Task: estimate the r2SCAN meta-GGA result for cubic ordered Hf0.25Ti0.75C (space group Pm-3m, No. 221).
Answer: absorption of a small sphere in water (400 to 700 nm) 13 μm²/μm³ and absorption of a small sphere in water (700 to 1350 nm) 5.9 μm²/μm³

Task: estimate the r2SCAN meta-GGA result for monoclinic Co5Fe (space group C2/m, No. 12).
Answer: electrons per atom (filled shells, Fe 3d) 6.7, band centre from the Fermi level (filled shells, Fe 3d) -3.35 eV, electrons per atom (filled shells, Co 3d) 7.7 and band centre from the Fermi level (filled shells, Co 3d) -3.19 eV

Task: estimate the r2SCAN meta-GGA result for Ca2Fe2As2N (space group C2/m).
Answer: field gradient Vzz (As) 2.79 ×10²¹ V/m², field gradient's asymmetry (As) 0.69, quadrupole coupling size (As) 21.0 MHz, highest NQR line (As) 11.3 MHz, field gradient Vzz (N) -1.37 ×10²¹ V/m² and field gradient's asymmetry (N) 0.10

Q: What does r2SCAN meta-GGA give for monoclinic Cu3KS2 (space group C2/m, No. 12)?
A: The shear modulus is 21.6 GPa, the Young's modulus is 56.7 GPa, the Poisson ratio is 0.31, the density is 4.58 g/cm³, the hydrostatic bulk modulus is 49.0 GPa and the universal anisotropy index is 1.4.
Experiment gives it a density of 4.46 g/cm³ (CsAg3S2 type, X-ray density, X-ray diffraction).

Q: What does r2SCAN meta-GGA give for monoclinic PtPd6Ti2 (space group C2/m, No. 12)?
A: The interband ε2 (0.5 eV) is 53, the interband ε2 (0.75 eV) is 51, the interband ε2 (1 eV) is 43, the interband ε2 (1.25 eV) is 36, the interband ε2 (1.5 eV) is 35 and the interband ε2 (2 eV) is 40.

Q: What does r²SCAN+U give for monoclinic NiCa2SbO6 (space group P21/m, No. 11)?
A: The electrons per atom (filled shells, Ni 3d) is 8.1, the band centre from the Fermi level (filled shells, Ni 3d) is -3.26 eV, the electrons per atom (filled shells, Sb 5s) is 0.6, the band centre from the Fermi level (filled shells, Sb 5s) is -8.30 eV, the electrons per atom (filled shells, Sb 5p) is 1.1 and the band centre from the Fermi level (filled shells, Sb 5p) is -4.95 eV.

Q: What does r2SCAN meta-GGA give for La3IrIn (space group Cm)?
A: The formation energy is -0.63 eV/atom.

Q: What does r²SCAN+rVV10 give for monoclinic PdHg2Tl2Cl8 (space group C2/m, No. 12)?
A: The bulk modulus is 22 GPa.

Q: What does r²SCAN+U give for monoclinic RuCrCa2O6 (space group C2/m, No. 12)?
A: The quadrupole coupling size (Cr) is 1.09 MHz, the highest NQR line (Cr) is 0.615 MHz, the field gradient Vzz (Ru) is -0.44 ×10²¹ V/m², the field gradient's asymmetry (Ru) is 0.24, the quadrupole coupling size (Ru) is 4.93 MHz and the highest NQR line (Ru) is 1.46 MHz.

Task: estimate the r²SCAN+rVV10 result for monoclinic C5H7N9 (space group Pc, No. 7).
Answer: formation energy 0.06 eV/atom

Q: What does r²SCAN+U+rVV10 give for FrBiMnCl6 (space group P312)?
A: The magnetic moment is 0.56 μB/atom.

Task: estimate the r²SCAN+rVV10 result for rhombohedral Ba2AsBr (space group R-3m, No. 166).
Answer: mean Bader basin volume (Ba) 30.3 Å³, mean Bader basin volume (As) 47.2 Å³ and mean Bader basin volume (Br) 44.3 Å³

Task: estimate the r2SCAN meta-GGA result for CaCrRhP2 (space group I-4m2).
Answer: mean Bader charge (Ca) 1.39 e, mean Bader charge (Cr) 0.83 e, mean Bader charge (Rh) -0.54 e and mean Bader charge (P) -0.84 e

Q: What does r2SCAN meta-GGA give for Ti2NbZn3 (space group P4/mmm)?
A: The mean interband ε2 from 800 to 2500 nm is 25.

Q: What does r2SCAN meta-GGA give for LiTa3B8 (space group P6/mmm)?
A: The states at the Fermi level per eV per atom of its element (Ta 5d) is 0.52 and the states at the Fermi level per eV per atom of its element (B 2p) is 0.11.

Task: estimate the r2SCAN meta-GGA result for rhombohedral Cu3MgCa2 (space group R-3m, No. 166).
Answer: colour CIELAB (L*) 90, colour CIELAB (a*) -3, colour CIELAB (b*) 22 and colour CIELAB (C*) 22

Task: estimate the r2SCAN meta-GGA result for hexagonal Sc4GeSiC2 (space group P-6m2, No. 187).
Answer: formation energy -0.69 eV/atom

Task: estimate the r2SCAN meta-GGA result for monoclinic Y6P2TeSe3 (space group C2/m, No. 12).
Answer: states at the Fermi level per eV per atom of its element (Y 4d) 0.47, states at the Fermi level per eV per atom of its element (P 3p) 0.036, states at the Fermi level per eV per atom of its element (Te 5s) 0.004, states at the Fermi level per eV per atom of its element (Te 5p) 0.050 and states at the Fermi level per eV per atom of its element (Se 4p) 0.048

Task: estimate the r2SCAN meta-GGA result for trigonal Zn3Ni4Mn2 (space group P-3m1, No. 164).
Answer: nearest neighbours (Ni–Zn) 2.46 Å and nearest neighbours (Mn–Ni) 2.48 Å

Task: estimate the r²SCAN+rVV10 result for monoclinic CaSr2BaSe4 (space group P2/m, No. 10).
Answer: bulk over shear modulus 1.58, longitudinal sound speed 4.35 km/s, transverse sound speed 2.55 km/s, mean sound speed 2.82 km/s, Debye temperature 268 K and minimum lattice thermal conductivity 0.54 W/(m K)

Task: estimate the r2SCAN meta-GGA result for the 119Sn Mössbauer spectrum of La2MgCoSn (space group P4/mmm).
Answer: isomer shift against CaSnO3 or SnO2 (Sn) 1.99 mm/s, quadrupole splitting (Sn) 0.76 mm/s, field gradient Vzz (Sn) -9.23 ×10²¹ V/m² and field gradient's asymmetry (Sn) 0.00

Q: What does r²SCAN+rVV10 give for monoclinic La4CN (space group P2/m, No. 10)?
A: The plasma frequency is 2.85 eV, the rms Fermi velocity is 3.64 ×10⁵ m/s, the resistivity times mean free path is 23.6 ×10⁻¹⁶ Ω m², the lowest plasma frequency is 2.40 eV, the highest plasma frequency is 3.24 eV and the resistivity times mean free path along best axis is 19.5 ×10⁻¹⁶ Ω m².

Q: What does r²SCAN+U give for rhombohedral Ni3CaBa2F12 (space group R-3m, No. 166)?
A: The density is 4.74 g/cm³.

Q: What does r²SCAN+U give for monoclinic RuMn2Sr6O12 (space group C2/m, No. 12)?
A: The elastic constant (C44) is 68.0 GPa, the elastic constant (C55) is 67.6 GPa, the elastic constant (C66) is 41.7 GPa, the elastic constant (C15) is -0.1 GPa, the elastic constant (C25) is 0.1 GPa and the elastic constant (C35) is 0.2 GPa.